DFT results

According to HSE06, O vacancy with added F near the amorphous Al2O3/amorphous InGaZnO4 interface (5.1 Å deep in a-Al2O3, measured from interface 1) (remark: one site in one model; a nearby site is lower; a lower state of another sort isn't counted; a lower structure may be missing; not checked against measurements) has a binding energy (positive if bound) relative to interstitial F 4.2 Å into the amorphous Al2O3 (Fermi level at the VBM of amorphous InGaZnO4) of 2.37 eV, a binding energy (positive if bound) relative to interstitial F 4.2 Å into the amorphous Al2O3 (Fermi level at mid-gap of amorphous InGaZnO4) of 2.37 eV and a binding energy (positive if bound) relative to interstitial F 4.2 Å into the amorphous Al2O3 (Fermi level at the CBM of amorphous InGaZnO4) of 2.37 eV.